B2 PdMn, Sn-on-Pd substitution (SnPd), on 1 of 16 sublattice sites by DFT-r2SCAN (remark: not the ground state; doubtful) → substitution energy 1.11 eV